Simulation summary

| Compound | Case | Method | Remark | Core-level Hf 4f7/2 binding energy (from the vacuum level of the adsorbate-free surface, calibrated to one measured line) [eV] |
|---|---|---|---|---|
| OH-terminated m-HfO₂(-111) (terminal OH: 2.3 nm⁻², bridging OH: 2.3 nm⁻²) | surface Hf atom (bonded to 6 O, and to N of the adsorbate; 1.6 Å below the adsorbate-free surface's top heavy atom) beside intact adsorbed (3-aminopropyl)triethoxysilane, coverage 0.76 × 10¹⁴ cm⁻² | PBEsol ΔSCF on r2SCAN+rVV10 geometries | its lab check passed, but had no case like this; partly dissociated, with a bond stretched by over 18%; its calibration, in a metal, may not carry over; a bond of the surface opens; less sure for a transition metal in a compound | 21.04 |